Computed values

Within r2SCAN, a (1 0 0) slab of ScLaTe (space group P4/nmm) (t_film = 11.1 Å) is found to have a DOS near E_F (about ±0.2 eV) of 0.947 states/eV per atom.
A (0 1 0) slab of NbTiB2 (space group Amm2) (t_film = 4.9 Å) was studied in LDA, where its DOS near E_F (about ±0.2 eV) equals 0.992 states/eV per atom.
A (10-11) slab of MoCo6Si6 (space group P6/mmm) (t_film = 7.3 Å) was studied in r2SCAN, where its DOS near E_F (about ±0.2 eV) equals 0.693 states/eV per atom.
Within PBEsol, the (100) surface of ZrGa3 (space group I4/mmm) (9.7 Å film) is found to have a DOS near E_F (about ±0.2 eV) of 0.597 states/eV per atom.
A (0001) slab of BiAlV (space group P3112) (t_film = 4.8 Å) was studied in vdW-DF-cx, where its DOS near E_F (about ±0.2 eV) equals 0.741 states/eV per atom, its degree of spin polarisation around E_F equals 8.66 % and its largest on-site spin moment equals 0.110 Bohr magnetons.
Within PBEsol, the (11-20) surface of TiAlO3 (space group R3c) (9.9 Å film) is found to have a DOS near E_F (about ±0.2 eV) of 0.399 states/eV per atom, a degree of spin polarisation around E_F of 99.77 % and a largest on-site spin moment of 0.751 Bohr magnetons.
A (0 0 1) slab of Ag2Mg (space group Immm) (t_film = 4.4 Å) was studied in LDA, where its DOS near E_F (about ±0.2 eV) equals 0.343 states/eV per atom.
Within PBE, TiZrSi2 (space group P21/m) is found to have a DOS near E_F (about ±0.2 eV) of 0.284 states/eV per atom.